gas-phase silylation reaction NiCl2 + Si2Cl6 → Ni(SiCl3)Cl + SiCl4 / transition-state theory with Eckart tunneling on r2SCAN-D4//ωB97X-D3(BJ) (remark: not checked against measurements; needs a change of spin, so may be far slower) / log10(k_∞/cm³ molecule⁻¹ s⁻¹) at 100 °C on the triplet surface -22.3 / log10(k_∞/cm³ molecule⁻¹ s⁻¹) at 200 °C on the triplet surface -20.5 / log10(k_∞/cm³ molecule⁻¹ s⁻¹) at 300 °C on the triplet surface -19.3 / log10(k_∞/cm³ molecule⁻¹ s⁻¹) at 400 °C on the triplet surface -18.5
gas-phase protolysis Ta((CH3)3CN)(N(CH3)2)3 + H2O2 → Ta((CH3)3CN)(N(CH3)2)2(OOH) + HN(CH3)2 / transition-state theory with Eckart tunneling on ωB97M-V//ωB97X-D3(BJ) (remark: this method missed its lab check on rates; part of the path wasn't followed, so the barrier may be higher; overstated, as the saddle lies below the reactants) / log10(k_∞/cm³ molecule⁻¹ s⁻¹) at 100 °C -10.7 / log10(k_∞/cm³ molecule⁻¹ s⁻¹) at 200 °C -11.6 / log10(k_∞/cm³ molecule⁻¹ s⁻¹) at 300 °C -12.2 / log10(k_∞/cm³ molecule⁻¹ s⁻¹) at 400 °C -12.6
gas-phase ligand exchange AlF3 + Si(CH3)3(N(CH3)2) → Al(N(CH3)2)F2 + SiF(CH3)3 / transition-state theory with Eckart tunneling on ωB97M-V//ωB97X-D3(BJ) (remark: not checked against measurements; overstated, as the saddle lies below the reactants; the pair may be trapped as a complex) / log10(k_∞/cm³ molecule⁻¹ s⁻¹) at 100 °C -9.6 / log10(k_∞/cm³ molecule⁻¹ s⁻¹) at 200 °C -10.5 / log10(k_∞/cm³ molecule⁻¹ s⁻¹) at 300 °C -11.4 / log10(k_∞/cm³ molecule⁻¹ s⁻¹) at 400 °C -12.0
HfF4 + SiCl4 → HfClF3 + SiCl3F (gas-phase ligand exchange) / transition-state theory with Eckart tunneling on CCSD(T)//ωB97X-D3(BJ) (remark: not checked against measurements; part of the path wasn't followed, so the barrier may be higher; its basis overbinds saddles with such heavy atoms, so the barrier is probably too low) / log10(k_∞/cm³ molecule⁻¹ s⁻¹) at 100 °C -21.2 / log10(k_∞/cm³ molecule⁻¹ s⁻¹) at 200 °C -19.8 / log10(k_∞/cm³ molecule⁻¹ s⁻¹) at 300 °C -18.9 / log10(k_∞/cm³ molecule⁻¹ s⁻¹) at 400 °C -18.2
SiBr(CH3)3 + Al(CH3)3 → Si(CH3)4 + Al(CH3)2Br (gas-phase ligand exchange) / transition-state theory with Eckart tunneling on PBE0-D3(BJ)//ωB97X-D3(BJ) (remark: not checked against measurements) / log10(k_∞/cm³ molecule⁻¹ s⁻¹) at 100 °C -27.9 / log10(k_∞/cm³ molecule⁻¹ s⁻¹) at 200 °C -25.2 / log10(k_∞/cm³ molecule⁻¹ s⁻¹) at 300 °C -23.5 / log10(k_∞/cm³ molecule⁻¹ s⁻¹) at 400 °C -22.2
the gas-phase protolysis Pt(CH2CHCH2)2 + CH3SH → Pt(CH2CHCH2)(CH3S) + CH3CHCH2 / transition-state theory with Eckart tunneling on ωB97M-V//ωB97X-D3(BJ) (remark: this method missed its lab check on rates) / log10(k_∞/cm³ molecule⁻¹ s⁻¹) at 100 °C -16.6 / log10(k_∞/cm³ molecule⁻¹ s⁻¹) at 200 °C -16.2 / log10(k_∞/cm³ molecule⁻¹ s⁻¹) at 300 °C -15.9 / log10(k_∞/cm³ molecule⁻¹ s⁻¹) at 400 °C -15.6
gas-phase formation of Ti(OH)2Br2 and HBr from Ti(OH)Br3 and H2O by protonolysis / transition-state theory with Eckart tunneling on PBE0-D3(BJ)//ωB97X-D3(BJ) (remark: the same calculation in ωB97M-V missed its lab check on rates) / log10(k_∞/cm³ molecule⁻¹ s⁻¹) at 100 °C -18.3 / log10(k_∞/cm³ molecule⁻¹ s⁻¹) at 200 °C -17.3 / log10(k_∞/cm³ molecule⁻¹ s⁻¹) at 300 °C -16.6 / log10(k_∞/cm³ molecule⁻¹ s⁻¹) at 400 °C -16.1
protolysis of CpIn by HBr in the gas phase, giving InBr and cyclopentadiene / transition-state theory with Eckart tunneling on r2SCAN-D4//ωB97X-D3(BJ) (remark: the same calculation in ωB97M-V missed its lab check on rates) / log10(k_∞/cm³ molecule⁻¹ s⁻¹) at 100 °C -14.6 / log10(k_∞/cm³ molecule⁻¹ s⁻¹) at 200 °C -14.2 / log10(k_∞/cm³ molecule⁻¹ s⁻¹) at 300 °C -13.9 / log10(k_∞/cm³ molecule⁻¹ s⁻¹) at 400 °C -13.7
the gas-phase insertion NiCl2 + SiF2 → Ni(SiClF2)Cl / transition-state theory with Eckart tunneling on CCSD(T)//ωB97X-D3(BJ) (remark: the same calculation in ωB97M-V missed its lab check on rates; in ωB97M-V at 300 °C it's limited by collisions, so only an upper bound; needs a change of spin, so may be far slower; overstated, as the saddle lies below the reactants; may be far slower at low pressure; its basis overbinds saddles with such heavy atoms, so the barrier is probably too low) / log10(k_∞/cm³ molecule⁻¹ s⁻¹) at 100 °C on the triplet surface -9.5 / log10(k_∞/cm³ molecule⁻¹ s⁻¹) at 200 °C on the triplet surface -9.4 / log10(k_∞/cm³ molecule⁻¹ s⁻¹) at 300 °C on the triplet surface -9.4 / log10(k_∞/cm³ molecule⁻¹ s⁻¹) at 400 °C on the triplet surface -9.4
gas-phase formation of SiBr2Cl2 and HBr from SiBr3Cl and HCl by protonolysis / transition-state theory with Eckart tunneling on r2SCAN-D4//ωB97X-D3(BJ) (remark: the same calculation in ωB97M-V missed its lab check on rates) / log10(k_∞/cm³ molecule⁻¹ s⁻¹) at 100 °C -34.1 / log10(k_∞/cm³ molecule⁻¹ s⁻¹) at 200 °C -29.7 / log10(k_∞/cm³ molecule⁻¹ s⁻¹) at 300 °C -26.7 / log10(k_∞/cm³ molecule⁻¹ s⁻¹) at 400 °C -24.7
vapor-phase oxidative addition (OA) step Ru(CH2CHCH2)2 + CH4 → RuH(CH2CHCH2)2(CH3) / transition-state theory with Eckart tunneling on PBE0-D3(BJ)//ωB97X-D3(BJ) (remark: the same calculation in ωB97M-V missed its lab check on rates; may be far slower at low pressure) / log10(k_∞/cm³ molecule⁻¹ s⁻¹) at 100 °C -16.8 / log10(k_∞/cm³ molecule⁻¹ s⁻¹) at 200 °C -16.0 / log10(k_∞/cm³ molecule⁻¹ s⁻¹) at 300 °C -15.5 / log10(k_∞/cm³ molecule⁻¹ s⁻¹) at 400 °C -15.1
the gas-phase silylation MoBr4 + Si2Cl6 → Mo(SiCl3)Br3 + SiBrCl3 / transition-state theory with Eckart tunneling on PW6B95-D3(BJ)//ωB97X-D3(BJ) (remark: not checked against measurements) / log10(k_∞/cm³ molecule⁻¹ s⁻¹) at 100 °C -36.3 / log10(k_∞/cm³ molecule⁻¹ s⁻¹) at 200 °C -31.9 / log10(k_∞/cm³ molecule⁻¹ s⁻¹) at 300 °C -29.0 / log10(k_∞/cm³ molecule⁻¹ s⁻¹) at 400 °C -26.9
gas-phase formation of WO(OH)2F2 and HF from WO(OH)F3 and H2O by protonolysis / transition-state theory with Eckart tunneling on CCSD(T)//ωB97X-D3(BJ) (remark: the same calculation in ωB97M-V missed its lab check on rates; its basis overbinds saddles with such heavy atoms, so the barrier is probably too low) / log10(k_∞/cm³ molecule⁻¹ s⁻¹) at 100 °C -15.3 / log10(k_∞/cm³ molecule⁻¹ s⁻¹) at 200 °C -15.1 / log10(k_∞/cm³ molecule⁻¹ s⁻¹) at 300 °C -15.0 / log10(k_∞/cm³ molecule⁻¹ s⁻¹) at 400 °C -14.9
gas-phase abstraction Rh(EtCp)(CO)2 + O → Rh(cyclo[C(CH2CH2)CHCHCHCH])(CO)2 + OH / transition-state theory with Eckart tunneling on r2SCAN-D4//ωB97X-D3(BJ) (remark: not checked against measurements; overstated, as the saddle lies below the reactants) / log10(k_∞/cm³ molecule⁻¹ s⁻¹) at 100 °C -9.2 / log10(k_∞/cm³ molecule⁻¹ s⁻¹) at 200 °C -9.2 / log10(k_∞/cm³ molecule⁻¹ s⁻¹) at 300 °C -9.2 / log10(k_∞/cm³ molecule⁻¹ s⁻¹) at 400 °C -9.1
the gas-phase ligand exchange SiH2(CH3)2 + AlH3 → SiH3CH3 + AlH2(CH3) / transition-state theory with Eckart tunneling on PBE0-D3(BJ)//ωB97X-D3(BJ) (remark: not checked against measurements) / log10(k_∞/cm³ molecule⁻¹ s⁻¹) at 100 °C -23.7 / log10(k_∞/cm³ molecule⁻¹ s⁻¹) at 200 °C -21.5 / log10(k_∞/cm³ molecule⁻¹ s⁻¹) at 300 °C -20.1 / log10(k_∞/cm³ molecule⁻¹ s⁻¹) at 400 °C -19.1
gas-phase reaction Ta(N(CH3)2)5 + CH3 → Ta(CH3NCH2)(N(CH3)2)4 + CH4 / transition-state theory with Eckart tunneling on PBE0-D3(BJ)//ωB97X-D3(BJ) (remark: not checked against measurements) / log10(k_∞/cm³ molecule⁻¹ s⁻¹) at 100 °C -15.0 / log10(k_∞/cm³ molecule⁻¹ s⁻¹) at 200 °C -14.6 / log10(k_∞/cm³ molecule⁻¹ s⁻¹) at 300 °C -14.3 / log10(k_∞/cm³ molecule⁻¹ s⁻¹) at 400 °C -14.1